Simulation summary

[r²SCAN+rVV10] C32H34N2O2S2 [P-1]: nearest neighbours (C–H) = 1.08 Å, nearest neighbours (C–O) = 1.22 Å, nearest neighbours (C–C) = 1.37 Å, nearest neighbours (C–N) = 1.38 Å, nearest neighbours (C–S) = 1.73 Å
[r2SCAN] Cu8In3Sn [P3m1]: nearest neighbours (Cu–Cu) = 2.49 Å, nearest neighbours (Cu–In) = 2.87 Å, nearest neighbours (Cu–Sn) = 2.92 Å
[r2SCAN] AgIn4Ga2 [Cc]: nearest neighbours (Ga–Ga) = 2.65 Å, nearest neighbours (Ag–Ga) = 2.71 Å, nearest neighbours (Ag–In) = 2.75 Å, nearest neighbours (In–Ga) = 2.77 Å
[r²SCAN+rVV10] Y6IrTe5 [C2/m]: nearest neighbours (Y–Ir) = 2.72 Å, nearest neighbours (Y–Te) = 3.10 Å
[r2SCAN] Sc2MgGe2 [P4/mbm]: nearest neighbours (Ge–Ge) = 2.47 Å, nearest neighbours (Mg–Ge) = 2.75 Å, nearest neighbours (Sc–Ge) = 2.78 Å
[r2SCAN] Fe3PdP8 [P2/m]: nearest neighbours (Fe–P) = 2.20 Å, nearest neighbours (P–P) = 2.20 Å, nearest neighbours (Pd–P) = 2.40 Å
[r2SCAN] TiRhGa2 [Cmcm]: nearest neighbours (Rh–Ga) = 2.47 Å, nearest neighbours (Ti–Rh) = 2.63 Å
[r2SCAN] YV6Sn6 [P6/mmm]: nearest neighbours (V–V) = 2.74 Å, nearest neighbours (V–Sn) = 2.78 Å, nearest neighbours (Y–Sn) = 3.04 Å
[r²SCAN+rVV10] BaSrPdAl [R3m]: nearest neighbours (Pd–Al) = 2.55 Å, nearest neighbours (Sr–Pd) = 3.32 Å, nearest neighbours (Ba–Al) = 3.45 Å
[r2SCAN] BaCa2Al9 [R-3m]: nearest neighbours (Al–Al) = 2.75 Å, nearest neighbours (Ca–Al) = 3.28 Å, nearest neighbours (Ba–Al) = 3.33 Å
[r2SCAN] La2SbO5F [P21/c]: nearest neighbours (Sb–O) = 1.94 Å, nearest neighbours (La–O) = 2.44 Å, nearest neighbours (La–F) = 2.48 Å
[r²SCAN+U] MnFe2Ti3(PO4)6 [P1]: nearest neighbours (P–O) = 1.48 Å, nearest neighbours (Ti–O) = 1.86 Å, nearest neighbours (Mn–O) = 2.03 Å, nearest neighbours (Fe–O) = 2.09 Å
[r²SCAN+rVV10] LaAuTe [P4/nmm]: nearest neighbours (La–Au) = 3.15 Å, nearest neighbours (La–Te) = 3.27 Å
[r2SCAN] LiAcUO5 [C2/c]: nearest neighbours (Li–O) = 1.93 Å, nearest neighbours (U–O) = 2.03 Å, nearest neighbours (Ac–O) = 2.47 Å
[r2SCAN] Zn2GaSn [I-42d]: nearest neighbours (Zn–Ga) = 2.50 Å, nearest neighbours (Zn–Sn) = 2.71 Å
[r2SCAN] RbTl4F5 [I4/m]: nearest neighbours (Tl–F) = 2.72 Å, nearest neighbours (Rb–F) = 2.79 Å